First-principles data

compound, space group, observed, method, remark, result
Pt3 Y1, P63/mmc, -, DFT (r2SCAN), -, magnetization M 0.00 μB per atom
dilute solid solution of lead in iridium at 720 °C, -, -, VASP (PBE), -, solute–vacancy binding energy 0.645 eV; solute-induced relaxation volume 7.63 Å3; attempt frequency ν_0 1.92 THz; log₁₀ solute diffusivity (cm²/s) -17.51
Mg1 Pb1 Pd2 Tl2, R3m, -, DFT (r2SCAN), -, average volume per atom 23.4 Å³/atom
Cu2 Ga1, P-62m, -, DFT (r2SCAN), -, average volume per atom 12.6 Å³/atom
beta-Li3N, P63/mmc, Li3N (phase not stated): density 1.27 g/cm³ (hexagonal), r2SCAN+rVV10, -, volumetric mass density 1.73 g cm⁻³; decomposition energy (negative if stable) -246 meV per atom; E_coh 2.88 eV/atom
As2 Ho1 Ni4, P42/mnm, -, DFT (r2SCAN), 4f levels left out, calculated VBM–CBM gap 0.00 eV
As1 Co1 Zr1, Pnma, -, DFT (r2SCAN), -, average volume per atom 15.0 Å³/atom
Be1 Ca1 Pt1, P63/mmc, -, DFT (r2SCAN), -, magnetization M 0.00 μB per atom